DFT results

At the HISS level, an In(C) center in cubic C (Fd-3m) (total magnetization (μB): 2 for q = +1, 1 for q = 0) (remark: such values missed their lab check) shows a 0 K emission peak width (FWHM) for capture of a CBM electron by the +1 charge state of 0.33 eV.